Computed values

| Formula | Space group | System | Functional | Remark | Result |
|---|---|---|---|---|---|
| gaseous PtO(acac)2 | - | acac: acetylacetonate | ωB97M-V//ωB97X-D3(BJ) | - | ground-state spin multiplicity 1 |
| bare r-TiO₂(110) (rutile phase) | - | surface Ti atom (bonded to 5 O, and to N of the adsorbate; 1.2 Å below the adsorbate-free surface's top heavy atom; one of 2 alike) beside the adsorbed product of the step N2H4 → NHNH2* + H* (N2H4 dissociates at a bond to H), surface coverage 0.87 nm⁻² | PBEsol ΔSCF on r²SCAN+rVV10 geometries | the product may have lower forms; less sure for a transition metal in a compound | core-level Ti 2p3/2 binding-energy shift (relative to the substrate's own line) -0.10 eV |
| amorphous Al2O3 with 7.2 F per nm² | - | ligand transfer F* + Ga(CH3)3 → CH3* + GaF(CH3)2, which hands CH3 to a top Al atom (originally bonded to 2 O and 2 F), 1.11 nm² cell | transition-state theory on HSE06-D3(BJ)//r²SCAN+rVV10 | r2SCAN+rVV10 missed its lab check on barriers; a higher saddle may lie on the way; one patch of a glass that a learned potential made; the products lie above the transition state; the saddle may be that of another motion; the surface is metastable, as it has a lower form | log10 of the rate of crossing the barrier in s⁻¹ (from the gas at 1 Torr, per free site, 250 °C) 3.9; log10 of the rate of crossing the barrier in s⁻¹ (from the gas at 1 Torr, per free site, 350 °C) 3.2; log10 of the rate constant of crossing the barrier in s⁻¹ (from the adsorbed state, 150 °C) 10.6; log10 of the rate constant of crossing the barrier in s⁻¹ (from the adsorbed state, 250 °C) 11.0; log10 of the rate constant of crossing the barrier in s⁻¹ (from the adsorbed state, 350 °C) 11.3 |
| bare InAs(110) | - | etch step *InF + F2(g) → *InF-F + F (on 1 As), where F is shared with In (F2 splitting its F-F bond; once the site has reacted with 1 F2), 1.57 nm² cell | ωB97M-V//r²SCAN+rVV10 | not checked against measurements; a barrierless path may exist; a higher saddle may lie on the way; a lower path may exist; the saddle covers only a later part of the step; the saddle covers only part of the step | reverse barrier 0.08 eV |
| rutile GeO2 | P42/mnm | Tc on Ge's site, net spin 1 μB at charge +2 and 2 μB at charge +1 | HISS | such values missed their lab check | relaxation energy (charge +2, from the geometry of charge +1) 0.89 eV; Huang Rhys factor (charge +2, from the geometry of charge +1) 12; effective phonon energy (charge +2, along the +2/+1 configuration coordinate) 65 meV; relaxation energy (charge +1, from the geometry of charge +2) 0.89 eV; Huang Rhys factor (charge +1, from the geometry of charge +2) 12; effective phonon energy (charge +1, along the +2/+1 configuration coordinate) 66 meV |
| clean InP(110) | - | surface In atom (bonded to 3 P, and to N of the adsorbate; 0.4 Å below the adsorbate-free surface's top heavy atom; one of 2 alike) beside intact adsorbed Hf(NMe2)4, surface coverage 0.68 nm⁻² | HSE06 ΔSCF on r²SCAN+rVV10 geometries | its lab check passed, but had no case like this | core-level In 3d5/2 binding-energy shift (relative to the substrate's own line) -0.05 eV |
| (111) facet of In₂O₃ in the bixbyite structure, hydroxylated to 3.4 bridging OH per nm² | - | Ga atom (in C2H6GaO; bonded to O and C, and to 2 O of the surface) of the adsorbed product of the step O-GaEt2* + H2O → O-GaEt(OH)* + C2H6 (earlier: GaEt3 binds at O-H and loses Et as C2H6), surface coverage 0.56 nm⁻² | r²SCAN ΔSCF on r²SCAN+rVV10 geometries | its lab check passed, but had no case like this; its calibration, in a metal, may not carry over; the product may have lower forms | core-level Ga 2p3/2 binding energy (from the vacuum level of the adsorbate-free surface, calibrated to one measured line) 1121.46 eV |
| amorphous indium aluminum zinc oxide (In:Al:Zn = 3:1:2 in atomic ratio) with interstitial hydrogen | - | S3 (154-atom structural model) | HSE06 + transition-state theory with r²SCAN prefactors | a learned potential made the glass; the activation energy is too high, to judge by measurements on In-Ga-Zn oxides | log10 of the defect's diffusivity in cm²/s (charge +1, at 100 °C) -20.2; log10 of the defect's diffusivity in cm²/s (charge +1, at 200 °C) -16.1; log10 of the defect's diffusivity in cm²/s (charge +1, at 300 °C) -13.5; log10 of the defect's diffusivity in cm²/s (charge +1, at 400 °C) -11.5 |
| Ru(0001)-p(2×2)-O (θ = 1/4, hcp sites) | - | Cl atom (bonded to Ga, and to Ru of the surface) of intact adsorbed GaCl3, surface coverage 0.99 nm⁻² | r²SCAN ΔSCF on r²SCAN+rVV10 geometries | its lab check passed, but had no case like this; at best metastable, as a reacted form is lower | core-level Cl 2p3/2 binding energy (from the Fermi level, calibrated to one measured line) 198.78 eV |
| ZnInGaO4 | R3m | La on Ga's site, ordered model, neutral, 1e20 defects/cm³ | r²SCAN + T-matrix and Boltzmann transport | this method missed its lab check; the real, disordered material conducts heat much less well | mean phonon-defect scattering rate from the mass change alone (1.5 THz) 0.67 ns⁻¹ |
| TaF₅* → TaF₄* + F* on the Al-terminated Al₃Ta(110) surface with 5.0 C₂H₅/nm² preadsorbed | - | 1.4 nm² surface supercell | optB88-vdW//rev-vdW-DF2 | the same calculation in rev-vdW-DF2 missed its lab check on clean surfaces' barriers; the layer rearranges into a higher form than its reference, and a lower one may exist | activation barrier from the adsorbed reactant 0.15 eV; energy of the transition state relative to the gas-phase reactant -0.68 eV; energy of the transition state less that on the clean surface, both relative to the gas 1.55 eV |
| S-vacancy–F complex near the interface of h-BN on a single MoS₂ layer | - | 1.5 Å from interface 1, on the MoS₂ monolayer side | HSE06+D3(BJ) | one site in one model; includes a wider rearrangement of the stack; a broken-symmetry spin state; not checked against measurements | binding energy (positive if bound) relative to a free F atom (charge -1 before and after) 3.71 eV; binding energy (positive if bound) relative to a free F atom (Fermi level at the CBM of monolayer MoS2) 3.71 eV |
| Si2CN4 | Aea2 | Al on C's site | HSE06 hybrid DFT | - | distance from the Al atom to its nearest neighbour, N (charge -3) 1.72 Å; displacement of the Al atom from the lattice site (charge -3) 1.05 Å |
| amorphous indium gallium zinc oxide (In:Ga:Zn = 3:1:2 in atomic ratio) with interstitial hydrogen | - | S3 (168-atom structural model) | HISS | a learned potential made the glass; the activation energy is too high, to judge by measurements; corrected for the glass's own relaxation | long-range migration barrier from the deepest site (charge +1) 1.47 eV |
| 1T-hafnium disulfide | - | Ir dopant on a Hf site | HSE06 hybrid DFT | - | distance from the Ir atom to its nearest neighbour, S (charge 0) 2.40 Å; displacement of the Ir atom from the lattice site (charge 0) 0.00 Å; distance from the Ir atom to its nearest neighbour, S (charge -1) 2.43 Å; displacement of the Ir atom from the lattice site (charge -1) 0.02 Å |
| diamond cubic silicon | - | substitutional Pt impurity, +1 charge state with 1 unpaired e⁻ | r²SCAN + T-matrix | not checked against measurements; leaves out scattering by the defect's spin or reorientation; rough, as its electronic state depends on the k-points | lowest resonant phonon-scattering frequency (sharp or broad, from the scattering phase shifts) 1.8 THz |
| amorphous SiO₂ surface with OSiMe3 and OH coverages of 2.1 and 2.1 nm⁻², respectively | - | etch step (*O)3Si(OSi(CH3)3) + H2O(g) → (*O)3Si(OH) + Si(CH3)3(OH)(g) (H2O replacing OSi(CH3)3), Si site, reactant r(Si-O) = 1.59, 1.61, 1.65, 1.65 Å, rupture of the 1.59 Å bond, A_cell = 1.45 nm² | HSE06-D3(BJ)//r²SCAN+rVV10 | one patch of a glass that a learned potential made; one site of one small amorphous model | calculated gap of the thin slab with its surface states (before the step) 6.50 eV; highest occupied level of the slab (before the step, relative to vacuum) -7.68 eV; lowest unoccupied level of the slab (before the step, relative to vacuum) -1.18 eV; calculated gap of the thin slab with its surface states (at the transition state) 6.43 eV; calculated gap of the thin slab with its surface states (after the step, with any gaseous product gone) 6.48 eV; highest occupied level of the slab (after the step, with any gaseous product gone, relative to vacuum) -7.89 eV |
| diffusion of platinum along the Σ3 (111)[11̄0] symmetrical tilt grain boundary in face-centered cubic copper | - | - | DFT (PBEsol) | the same calculation in r2SCAN missed its lab check | energy of the substitutional Pt above the most stable state of Pt there 0.00 eV; energy of the pair of substitutional Pt and a vacancy on Cu sites above the most stable state of Pt there 1.23 eV |
| CH₃CH₂OH* → CH₂CH₂OH* + H* on Ir(111) precovered with 2.9 PF₃/nm² | - | 1.03 nm² surface supercell | harmonic transition-state theory on r²SCAN+rVV10//rev-vdW-DF2 | the same calculation in rev-vdW-DF2 missed its lab check on clean surfaces' barriers; any barrier to entering the layer is left out | log10 of the reaction probability per collision from the gas (300 °C, if the layer doesn't block it) -0.7 |
| rock salt AlN with P on 4.17% of the anion sites | - | stress-free, Al48P2N46 cell | r2SCAN meta-GGA | the same calculation in r2SCAN+rVV10 missed its lab check | energy relative to the wurtzite phase 439.0 meV per formula unit |
| a-InGaO (In:Ga = 2:1) | - | In atom (bonded to 6 O at 2.10 to 2.30 Å), quenched structure 6, no defects | r2SCAN meta-GGA | such values missed their lab check, which had only other elements; a learned potential made the glass | quadrupole coupling C_Q of ¹¹⁵In 178 MHz; field-gradient asymmetry η 0.19 |
| (111) facet of CaF₂ | - | reaction Ca* + 2 F* + 2 Zn(C2H5)2(g) → Ca vacancy + Ca(C2H5)2(g) + 2 ZnF(C2H5)(g) at a top Ca atom (originally bonded to 7 F), surface unit cell of 1.52 nm² | ωB97M-V//r²SCAN+rVV10 | r2SCAN+rVV10 missed its lab check on which materials etch | overall reaction energy per atom removed 9.87 eV |
| Pca2_1 Hf₀.₅Zr₀.₅O₂ (101) slab in vacuum (8 cation layers) | - | polarization along the c axis, alternating Hf/Zr layers, coverage of 3 HF per 37 Å² on each surface | one-shot HSE06 on r²SCAN+rVV10 orbitals and geometries | not checked against measurements; includes the effect of the field from its faces' net charge; the bare film is only metastable; it may have no barrier to the lower form; only metastable | energy change from the bare film (per HF taken up, negative if favorable) -1.883 eV |
| a-InGaO (In:Ga = 1:5) | - | Ga atom (neighbours O at 1.83, 1.86 and 1.87 Å; H at 1.58 Å; nearest metal Ga at 2.93 Å; 1.58 Å from the defect) at an O vacancy holding two H (charge 0; as two H on metals; the missing O was bonded to 3 Ga; nearest metals Ga at 1.9 Å, Ga at 2.0 Å, Ga at 2.1 Å, Ga at 3.7 Å and Ga at 3.9 Å) | r2SCAN meta-GGA | not checked against measurements; a learned potential made the glass; with the core hole its sign may differ | initial-state Ga 1s binding-energy shift (relative to its element's mean in the defect-free film) 0.31 eV; initial-state Ga 1s binding-energy shift (relative to the same atom without the defect) -0.19 eV |